## 2H-MoS2 (P63/mmc) with As on 1% of the S sites (3.7×10²⁰ cm⁻³), bulk layered crystal, periodic array of neutral dopants, at the undoped r2SCAN+rVV10 lattice, no spin-orbit coupling
r2SCAN on r2SCAN+rVV10 geometries results
remark: not checked against measurements
number of free holes per dopant: 1

## O vacancy near the amorphous Al$_2$O$_3$/amorphous In$_3$GaZn$_2$O$_8$ interface, z = 2.3 Å into a-In$_3$GaZn$_2$O$_8$ (z = 0 at interface 1), bonding neighbors: 2 Ga, 1 Zn
HISS results
remark: one site in one model; a metastable level in HSE06; the glass itself may hold the carrier; not converged with the cell's size; the same calculation in HSE06 missed its lab check
transition level above valence band of amorphous In3GaZn2O8 (+1/0): 2.68 eV

## 3-layer WS$_2$ slab with the stacking sequence AbA BcB CaC, site letters run upward, cations lowercase and anions uppercase, external field D/ε0 measured along the upward surface normal, nuclei fixed
r2SCAN+rVV10 results
remark: not checked against measurements
out-of-plane electronic polarizability per area over ε0 (slope of the potential step against the field): 15.30 Å

## aqueous Si-Cl scission on post-halogen-etch Si (Si(SiH$_3$)$_3$-Cl cluster) with F⁻ as the attacking species, microsolvated by 3 extra waters, 1 mol/L etchant, associative route
PBE0-D3(BJ)/SMD//B3LYP-D4 results
remark: this method missed its lab check; no saddle was found, so a constrained structure stands in for it
Gibbs energy of the second transition state relative to the separated reactants (Si-Cl breaks, 25 °C): 36.6 kJ/mol

## wurtzite ZnO (10$\bar{1}$0) slab model (space group P63mc, 6 cation layers, no substrate), 2×1 cell, with 2 × (O replaced by 2 F) on each face per 34 Å² cell
r2SCAN+rVV10 results
remark: not checked against measurements
polar displacement in the film's middle as a share of the bulk's (along the bulk's direction): 100 %
polar displacement of the cations relative to the anions in the film's middle (in-plane magnitude): 0.626 Å
polar displacement of the cations relative to the anions in the film's middle (out-of-plane magnitude): 0.000 Å

## the gas-phase dissociation ZrF4(CO)⁺ (in loosely held pieces) → ZrF3(CO) + F⁺
ωB97M-V//ωB97X-D3(BJ) results
remark: not checked against measurements; DFT may falsely share the charge between the ion's pieces
dissociation energy at 0 K: 11.69 eV

## Sn_Mo in the outermost atomic layer of Mo(111)
r2SCAN+rVV10 on rescaled rev-vdW-DF2 geometries results
remark: the same calculation in rev-vdW-DF2 missed its lab check on pure metals
substitution energy (Sn taken from solid α-Sn, Mo returned to solid Mo): -1.94 eV
segregation energy (from the like site 5.2 Å deep, negative if this site is favored): -2.95 eV

## the reaction NH3* + O* → NH2* + OH* on Ru(10-11)
harmonic transition-state theory on RPBE//rev-vdW-DF2 results
log10 of the forward rate constant in s⁻¹ (200 °C, per site at unit coverages): 2.2
log10 of the forward rate constant in s⁻¹ (300 °C, per site at unit coverages): 3.8
log10 of the forward rate constant in s⁻¹ (400 °C, per site at unit coverages): 5.0
log10 of the backward rate constant in s⁻¹ (300 °C, per site at unit coverages): 7.5